According to PBEsol, MgCd$_4$Zn$_3$S$_8$ (P3m1, no. 156) (+0.8% uniaxial strain along [0001]) has a mean electron effective mass of 0.15 electron masses.
According to GLLB-SC, AlGa$_3$O$_6$ (R3, no. 146) (+2% biaxial strain in the (0001) plane) has a mean electron effective mass of 0.31 electron masses.